Simulation summary

compound	symmetry	system	theory	remark	result
c-boron nitride	-	Taᵢ migration, path: the lowest for long-range travel, charge +2	HSE06	not checked against measurements	Em 2.40 eV; ΔVm (> 0 if the migration barrier rises under compression) 0.9 Å3; strain derivative of the migration barrier for biaxial strain in the (001) plane (tensile positive), minimum over orientations -58 meV/%; highest slope of migration energy vs. tensile biaxial strain in the (001) plane among hop orientations 0 meV/%; min. dE_m/dε over orientations (uniaxial stress ∥ [110], tensile ε > 0) -183 meV/%; maximum strain derivative of the migration barrier over orientations, uniaxial stress along [110] (tensile strain positive) 139 meV/%
CdTe (cadmium(II) telluride)	-	Cuᵢ migration, path: the lowest for long-range travel, charge +1	PBEsol	not checked against measurements	Em 0.40 eV
NiSi₂ (nickel disilicide)	Fm3̄m	Ptᵢ migration	optB86b-vdW on r2SCAN geometries	not checked against measurements	barrier to long-range 3D migration 2.13 eV; highest saddle-point energy along the Pt diffusion path relative to bulk Pt 3.01 eV
NbAl₃ (niobium trialuminide)	I4/mmm	manganese diffusion by exchange with a vacancy, substituting for Al, as a complex with a vacant Al site	PBEsol on r2SCAN geometries	not checked against measurements; activation energies built on it missed their lab check	Em in the (001) plane 1.23 eV; upper bound on the 3D migration barrier 1.44 eV; peak energy of the highest impurity–vacancy exchange step, measured from the most strongly bound impurity–vacancy pair 1.23 eV
diffusion of the pair of substitutional O and a vacancy on N sites along the Σ5 (001) twist grain boundary in rock-salt TiN	-	-	PBEsol	not checked against measurements	barrier height for diffusive migration along [310] 2.49 eV; barrier height for diffusive migration along [1̄30] 2.49 eV; lowest-direction migration energy relative to bulk -0.87 eV; migration barrier in the easiest direction minus the bulk's, plus the segregation energy -2.63 eV
MoC (molybdenum monocarbide)	P6̄m2	beryllium diffusion by exchange with a vacancy, substituting for C, as a complex with a vacant C site	r²SCAN	not checked against measurements; activation energies built on it missed their lab check	Em in the (001) plane 2.53 eV; upper bound on the 3D migration barrier 4.26 eV; peak energy of the highest impurity–vacancy exchange step, measured from the most strongly bound impurity–vacancy pair 0.90 eV
WC-type tantalum(III) nitride	-	tantalum-vacancy-assisted migration of tantalum-site tungsten, path: the lowest for long-range travel along one line	RPBE	not checked against measurements	Em 3.63 eV
V₂N (divanadium nitride)	P3̄1m	magnesium diffusion by exchange with a vacancy, substituting for V, as a complex with a vacant V site	r²SCAN	not checked against measurements; activation energies built on it missed their lab check	Em in the (001) plane 2.74 eV; upper bound on the 3D migration barrier 2.76 eV; peak energy of the highest impurity–vacancy exchange step, measured from the most strongly bound impurity–vacancy pair 1.46 eV